HSE06 on r²SCAN geometries gives an O atom (bonded to 1 In and 2 Ga; to 1 In and 3 Ga without the defect; 2.70 Å from the defect) at an O vacancy holding two H (charge 0; as two H on metals; the missing O was bonded to 3 Ga; nearest metals Ga at 2.0 Å, Ga at 2.1 Å, Ga at 2.5 Å, Ga at 3.4 Å and In at 3.5 Å) in amorphous indium gallium oxide with an atomic In:Ga ratio of 1:5 (remark: such values missed their lab check; a learned potential made the glass) an electric quadrupole coupling constant C_Q of the O-17 nucleus of 6.25 MHz.